crystal & case & method & remark & result \\
\hline
N2 adsorbed on Ir(111) precovered with 13.6 F per nm² & 1.03 nm² cell & r2SCAN+rVV10//rev-vdW-DF2 & the same calculation in rev-vdW-DF2 missed its lab check on clean surfaces & E$_{ad}$ (negative = bound) -1.28 eV; adsorption energy difference from the bare surface (positive if weaker) -0.51 eV \\
cyclo[CH$_2$CH$_2$CH$_2$CHCH] adsorbate on the Ru/Si-terminated (110) facet of RuSi (CsCl type) & - & RPBE//rev-vdW-DF2 & the same calculation in rev-vdW-DF2 missed its lab check & E$_{ad}$ (negative = bound) 0.12 eV; formation energy relative to CH$_4$(g) and H$_2$(g) 5.49 eV \\